First-principles data

IrH(PF3)4 adsorbed on Si-terminated IrSi(011) (axes b < a < c) precovered with 5.1 Cl per nm², simulation cell of 1.57 nm² in the surface plane by rev-vdW-DF2 (remark: this method missed its lab check on clean surfaces) → adsorption energy (negative values indicate binding) -0.38 eV
gas-phase negative ion formation via e⁻ + SnCl₂Br₂ → SnClBr₂⁻ + Cl by CCSD(T)//ωB97X-D3(BJ) (remark: not checked against measurements) → reaction threshold energy from thermochemistry at 0 K -0.56 eV
Si(100)-(2×1):H,OH with one of each on every dimer and all OH along the same edge of the row, C atom (bonded to 3 H and N; one of 10 alike) of intact adsorbed Ta(NMe2)5, coverage 0.85 × 10¹⁴ cm⁻² by r2SCAN on r2SCAN+rVV10 geometries → Bader charge on C in the ground state 0.52 e, Bader charge on core-ionised C, counting the hole's positive charge -0.75 e, core-hole-induced increase in the adsorbate's Bader electron count (overestimates CT) 0.10, spread of initial-state C 1s binding-energy shifts over like sites (maximum minus minimum) 0.57 eV
a free-standing (111) film of 5 cation layers cut from polar orthorhombic (Pca21) ZrO2, polar axis c, with 1 × (O added as a peroxide) on each face per 46 Å² cell by r2SCAN+rVV10 (remark: not checked against measurements; includes the effect of the field from its faces' net charge; it may have no barrier to the lower form; only metastable) → excess normal force per unit width per face along the 7.17 Å cell edge (positive in tension) 2.81 N/m, excess stress per surface transverse to the 7.17 Å cell edge (positive values tensile) 4.10 N/m, magnitude of the excess shear stress per face along the 7.17 Å cell edge 1.17 N/m
O-covered Mo(110) (0.50 ML, threefold sites, 2×1), surface Mo atom (bonded to O and 10 Mo, and to O of the adsorbate; 1.1 Å below the adsorbate-free surface's top heavy atom) beside intact adsorbed acetic acid, coverage 0.89 × 10¹⁴ cm⁻² by r2SCAN+rVV10 → Mo–O bond length 2.11 angstrom, shortest Mo–Mo bond length 2.62 angstrom, largest bonded Mo–Mo distance 3.17 angstrom, bond length between surface Mo and adsorbate O 2.18 angstrom
gas-phase dissociation Pd(hfac) → Pd + hfac, hfac: hexafluoroacetylacetonato by r2SCAN-D4//ωB97X-D3(BJ) (remark: not checked against measurements) → ΔE_diss(0 K) 3.40 eV
gaseous InH3(NHMe2), name: (dimethylamine)trihydridoindium by CCSD(T)//ωB97X-D3(BJ) (remark: not checked against measurements; the ion is at best metastable; a dipole-bound anion wouldn't show in this basis) → electron affinity (adiabatic, anion in loosely held pieces) -0.10 eV
amorphous HfO₂ sandwiched between two Pt(111) electrodes, Hf atom (bonded to 6 O at 2.05 to 2.44 Å and 2 Pt at 2.99 to 3.43 Å; 3.0 Å into the amorphous HfO2 from the electrode's outer plane) in a stack by LAK ΔSCF on r2SCAN geometries (remark: atoms' shifts narrowly missed their lab check; one small model of the interface; the stack has a lower, rebuilt form; the shift's zero is unsure by a few tenths of an eV; the frozen core made Hf's shifts 21% too large in test molecules) → Hf 4f core-electron binding energy shift (ΔCEBE), zeroed at the mean for amorphous HfO₂ lying 3 to 5.5 Å from the metal -0.05 eV
orthorhombic-phase (100) Hf₀.₅Zr₀.₅O₂ on top of a-SiO₂, Zr atom (bonded to 7 O at 1.97 to 2.54 Å; 2.2 Å from the defect's centre; 1.3 Å into the orthorhombic Hf0.5Zr0.5O2 from the interface) at an O vacancy (charge +2; 0.4 Å into the orthorhombic Hf0.5Zr0.5O2 from the interface) in a stack by PBEsol ΔSCF on HSE06 geometries (remark: atoms' shifts narrowly missed their lab check; one small model of the interface; the alloy is an ordered stand-in; atoms move off their sites) → core-level Zr 3d binding-energy shift (relative to the mean line inside the orthorhombic Hf0.5Zr0.5O2 without the defect) 0.08 eV, initial-state part of the Zr 3d shift (relative to the mean line inside the orthorhombic Hf0.5Zr0.5O2 without the defect) -0.06 eV, final-state contribution to the Zr 3d core-level shift relative to the average line inside defect-free orthorhombic Hf₀.₅Zr₀.₅O₂ 0.14 eV
WSi2 (I4/mmm), free-standing 2.97 nm thick (101) film, 30 atomic layers, both faces Si-terminated and cut 0.99 Å above the next W layer, 300 K, current along [010], by projection on atomic spheres by r2SCAN → layer-resolved ballistic conductance fraction (layer 7 from the top, Si plane) 0.5 %, layer-resolved ballistic conductance fraction (layer 8 from the top, W plane) 5.0 %, layer-resolved ballistic conductance fraction (layer 9 from the top, Si plane) 0.4 %, layer-resolved ballistic conductance fraction (layer 10 from the top, Si plane) 0.4 %, layer-resolved ballistic conductance fraction (layer 11 from the top, W plane) 3.8 %, layer-resolved ballistic conductance fraction (layer 12 from the top, Si plane) 0.3 %
β-Si3N4(0001) with 6.0 NH2 and 6.0 NH per nm², W atom (in F5H5HfN3W; bonded to N and 5 F) of the adsorbed product of the step Hf-N-H* + WF6 → Hf-N-WF5* + HF (earlier: HfCl4 binds at N-H and loses Cl as HCl, then NH3 replaces the grafted group's Cl with NH2, releasing HCl (three times)), coverage 0.67 per nm² by HSE06 ΔSCF on r2SCAN+rVV10 geometries (remark: its lab check passed, but had no case like this; its calibration, in a metal, may not carry over; the product may have lower forms; less sure, as electrons probably drifted into a level that the hole pulls down; functionals disagree widely; less sure for a transition metal in a compound) → W 4f7/2 core-level binding energy (CLBE, from the surface's pre-adsorption vacuum level, aligned to one measured peak) 39.96 eV
amorphous InGaO_x (In/Ga = 1/2), O atom (bonded to 2 In and 2 Ga; 2.32 Å from the defect) at an O vacancy (charge 0; the missing O was bonded to 2 In and 1 Ga; nearest metals Ga at 1.6 Å, In at 1.9 Å, In at 2.4 Å, Ga at 3.0 Å and Ga at 3.4 Å) by r2SCAN (remark: such values missed their lab check; a learned potential made the glass) → NQCC C_Q for ¹⁷O 3.36 MHz, electric-field-gradient (EFG) asymmetry η 0.27
the gas-phase dissociation CoOI → CoI + O by r2SCAN-D4//ωB97X-D3(BJ) (remark: not checked against measurements) → ΔE_diss(0 K) 4.73 eV
gaseous hmds⁻, singlet, anion of: bis(trimethylsilyl)aminyl radical by ωB97X-D3(BJ) → ZPE 6.145 eV
(110)-oriented NiF₂ surface, reaction Ni* + 2 F* + Sn(acac)2(g) → Ni vacancy + NiF(acac)(g) + SnF(acac)(g) at a top Ni atom (originally bonded to 5 F), lateral cell area of 1.20 nm² by HSE06-D3(BJ)//r2SCAN+rVV10 (remark: r2SCAN+rVV10 missed its lab check on which materials etch) → overall reaction energy, normalised to the number of atoms removed 4.10 eV
the reaction SiH3CH3* → SiH2CH3* + H* on Ru(0001) by rev-vdW-DF2 (remark: this method missed its lab check; it probably has a faster way to split; no saddle was found on the path; a reactant or product has no intact minimum) → highest energy on the proposed pathway, relative to the vapour-phase reactant -2.40 eV
amorphous Al₂O₃ on an amorphous InGa₃Zn₂O₈ substrate, O atom (bonded to 1 H at 0.98 Å, 1 Al at 1.84 Å and 1 Ga at 1.88 Å; bonded to the added H; 0.2 Å into the amorphous InGa3Zn2O8 from the interface) at an O vacancy with added 2 H (charge +4; 0.7 Å into the amorphous InGa3Zn2O8 from the interface) in a stack by PBEsol ΔSCF on HSE06 geometries (remark: atoms' shifts narrowly missed their lab check; one small model of the interface; includes a wider rearrangement of the stack; the passivant doesn't stay bonded at the defect) → change in the same atom's O 1s binding energy on introducing the defect 2.47 eV, ΔEB^initial(O 1s) vs. the same atom without the defect 1.89 eV, final-state contribution to the O 1s core-level shift relative to the same atom without the defect 0.58 eV
InN (P63mc), I1 stacking fault on (0001), under 2% compressive biaxial strain in the plane by HSE06 on r2SCAN geometries → −eΔφ across the fault, going toward the cation face (φ = electrostatic potential) -0.081 eV
non-crystalline In–Ga–Zn oxide with [In]:[Ga]:[Zn] = 3:1:2, In atom (bonded to 5 O at 2.08 to 2.23 Å) (the higher in coupling of 2 such), pristine, quenched model 1 by r2SCAN with semicore states (remark: such values missed their lab check, which had only other elements; a learned potential made the glass) → ¹¹⁵In C_Q 286 MHz
monoclinic (P21/c) ZrO2 with Y on 3.12% of the cation sites and V on 3.12% of the cation sites, stress-free, one quasi-random Zr30YVO64 cell by r2SCAN+rVV10 (remark: not checked against measurements) → smallest of the three pseudocubic lattice parameters 5.134 angstrom, intermediate axis length of the pseudocubic unit cell 5.215 angstrom, length of the longest pseudocubic cell edge 5.318 angstrom
AlClI(ads) on Al-terminated CuAl₂(001), θ phase by optB88-vdW//rev-vdW-DF2 (remark: the same calculation in rev-vdW-DF2 missed its lab check) → formation energy referenced to solid Al and gas-phase HCl, HI and H₂ -3.48 eV
cubic BAs, Ni_B, q = -1, S = 2/2, without phonon–carrier scattering, n_def = 1×10²⁰ cm⁻³ by PBEsol (partly with r2SCAN force constants) + T-matrix and Boltzmann transport (remark: the same calculation in r2SCAN missed its lab check on dopants that give free carriers; leaves out scattering by the defect's spin or reorientation; from a small supercell, whose images affect the defect strongly; sensitive to a small gap between the defect's levels) → average mass-only phonon-defect scattering rate at 1.5 THz 0.11 ns⁻¹, average mass-only phonon-defect scattering rate at 2 THz 0.41 ns⁻¹, average mass-only phonon-defect scattering rate at 3 THz 3.5 ns⁻¹, average mass-only phonon-defect scattering rate at 4 THz 24 ns⁻¹, average mass-only phonon-defect scattering rate at 6 THz 14 ns⁻¹, average mass-only phonon-defect scattering rate at 8 THz 6.4 ns⁻¹
reaction [BF₂(OH)₂]⁻ + HF ⇌ [BF₃(OH)]⁻ + H₂O in aqueous solution by ωB97M-V/SMD//B3LYP-D4 with 12 explicit outer waters (remark: not checked against measurements, and ωB97M-V/SMD's mean absolute error on binding constants is 1.8 log units) → log10(Keq) at T = 25 °C 4.3, standard reaction free energy ΔG° at 25 °C -24.4 kJ/mol
amorphous SiO₂ with 4.1×10¹⁴ OH/cm², reaction [C4H10O2Si]H* + Ru(EtCp)2 → [C4H10O2Si]Ru(EtCp)* + EtCpH (Ru(EtCp)2 = bis(ethylcyclopentadienyl)ruthenium) at a full inhibitor layer of butyltrihydroxysilane (bound by Si(nBu)(OH)3 + H* → SiC4H11O2* + H2O; 2.8 per nm²), less one molecule per cell,, cell footprint 1.45 nm², gas pressure set to 10 Pa by transition-state theory on rev-vdW-DF2//r2SCAN+rVV10 (remark: not checked against measurements; an unconfirmed saddle; one patch of a glass that a learned potential made; the slab has a lower form; with estimated vibrations) → log10 of the forward rate constant from the adsorbed state (s⁻¹) at 250 °C -9.0